With rev-vdW-DF2, we obtain for the reaction Hf(CH3OH)(MeCp)2(NH2)* → Hf(MeCp)2(NH2)* + CH3OH* on Hf/N-terminated HfN(100) a d(Hf–O) at the transition state for the bond being cleaved of 3.39 angstrom, a ν_imag of the transition state (magnitude, slab frozen) of 68 cm⁻¹, a transition-state net Bader charge of the adsorbate of -0.64 e and a change in forward activation energy on including zero-point energy of -0.04 eV.